DFT results

PET-OMAD-S (machine-learned potential) gives HfSi4C3Ge2 [Cm, #8] a lowest optical phonon frequency at Γ (imaginary shown as negative) of 60.50 cm⁻¹.
DFT-r2SCAN gives Nb2Ni3 intermetallic [Immm, #71] a lowest optical phonon frequency at Γ (imaginary shown as negative) of 91.74 cm⁻¹.
DFT-r2SCAN predicts that Sc5C [R-3m] has a lowest optical phonon frequency at Γ (imaginary shown as negative) of 49.77 cm⁻¹.
DFT-PBEsol gives KAcPH [P4/nmm, #129] a lowest optical phonon frequency at Γ (imaginary shown as negative) of 75.21 cm⁻¹.
HISS gives WAl5 [R32] (+3.6% uniaxial strain along [1-100], other dimensions held) a lowest optical phonon frequency at Γ (imaginary shown as negative) of 148.1 cm⁻¹.
DFT-PBEsol predicts that the sodium iridium selenide NaIrSe2 [R-3m, #166] has a lowest optical phonon frequency at Γ (imaginary shown as negative) of 106.2 cm⁻¹, a direction-averaged lattice contribution to the thermal conductivity at 300 K of 4.396 W/m-K, a lattice thermal conductivity κ_⊥ (normal to c) at 300 K of 5.990 W/m-K, a c-axis lattice thermal conductivity at 300 K of 1.208 W/m-K and an average lattice thermal conductivity of the isotopically pure crystal at 300 K of 4.449 W/m-K.
DFT-HSE06 predicts that MgYAuGa intermetallic [F-43m, #216] has a lowest optical phonon frequency at Γ (imaginary shown as negative) of 82.57 cm⁻¹.
MACE-MPA-0 (machine-learned potential) gives Ba2IrZnO6 [Fm-3m] (at 6 GPa) (remark: not the ground state) a lowest optical phonon frequency at Γ (imaginary shown as negative) of 97.05 cm⁻¹.
DFT-PBEsol gives Hf2VMo2 intermetallic [R-3m, #166] a lowest optical phonon frequency at Γ (imaginary shown as negative) of 122.5 cm⁻¹.
DFT-PBEsol gives ordered In0.6Ga0.4As0.2Sb0.8 [R3m, #160] (-0.75% uniaxial strain parallel to [0001]) a lowest optical phonon frequency at Γ (imaginary shown as negative) of 25.85 cm⁻¹.
SOGGA predicts that MgHfAu2 intermetallic [Fm-3m, #225] (fixed MgHfPd2 cell) has a lowest optical phonon frequency at Γ (imaginary shown as negative) of 89.67 cm⁻¹.
DFT-r2SCAN gives GeTiO4 [Cc, #9] (+2% (100) biaxial strain) (remark: doubtful: the cells may differ in a second way, such as a distortion that only some of them made, so their differences needn't come from the stated change) a lowest optical phonon frequency at Γ (imaginary shown as negative) of 12.11 cm⁻¹.